Calculated properties

S on Si's site next to a vacancy of Si in diamond cubic Si (Fd-3m) (charge +1, spin 1/2, about Cs symmetry, nucleus: Si with 3 Si at 2.36 to 2.48 Å, 3.66 Å from the atom with the most spin, mean of 2 alike) was studied in r²SCAN on HSE06 geometries (remark: the isotropic part lacks core polarization), where its ²⁹Si isotropic hf coupling (A_xx + A_yy + A_zz)/3 equals -45.3 MHz and its ²⁹Si anisotropic HFCC A_aniso (A∥ = A_iso + 2A_aniso) equals -2.41 MHz.